Simulation summary

orthorhombic GaAlBAs₃(1 0 0) slab in #44, 11.3 Å film / r2SCAN / E_vac − E_VBM: 4.9 eV
rhombohedral MnB₂TiO₆ in #148, neutral Li interstitial defect (Liᵢ), 40-atom cell / PBEsol / total spin moment per cell: 21 μB / largest local magnetic moment (spin contribution): 4.212 μB
Cu2HgSiTe3S in Cm / HSE06 / mixing energy relative to Cu₂HgSiTe₄ and Cu₂HgSiS₄ in the I-42m structure: 21.91 meV atom⁻¹
Mg4AgGa5 in P4/mmm, (110) surface, 6.3 Å film / HSE06 (remark: doubtful: it includes the strain energy of another functional's geometry) / surface formation energy: 0.7 J m-2
monoclinic HfZrTiNi₄As₄ in #6 / r2SCAN (remark: doubtful: the average over energy may be far from the value at the Fermi level itself, and can even change the other way) / D(E) averaged from about 0.4 eV below to about 0.4 eV above EF: 0.373 states/eV per atom
γ-nickel orthosilicate, Fe-for-Ni substitution (Fe_{Ni}), 1 in 8 / BEEF-vdW / total spin moment per cell: 18 μB / largest local magnetic moment (spin contribution): 3.637 μB
monoclinic V₃Mo₃B₄ in #5, Mn-for-vanadium substitution (Mn_{V}) (12-fold site), 1 in 9 / MACE-MPA-0 (machine-learned potential) / substitution energy: 0.4 eV
tetragonal AgZn₂GaS₄(1 0 0) slab in #121, 11.0 Å film / HSE06 / E_vac − E_VBM: 6.8 eV